Simulation summary

[HISS] vacancy on the Ge site near the interface of HfO2/SiO2 on Si0.75Ge0.25(001) pseudomorphic to Si, d = 7.3 Å from interface 4 on the Si0.75Ge0.25 side, lower Si0.75Ge0.25 (001) face contacting SiO2, 1×Ge + 3×Si coordination (remark: one site in one model; a nearby site is lower; a lower state of another sort isn't counted; the defect moves or rebonds away from this site; not converged with the cell's size; the same calculation in HSE06 missed its lab check): ε(+1/0) − E_VBM, Si0.75Ge0.25 = 0.21 eV